At the LAK level, L12 AlPt₃ shows a calculated band-gap energy of 0.0 eV.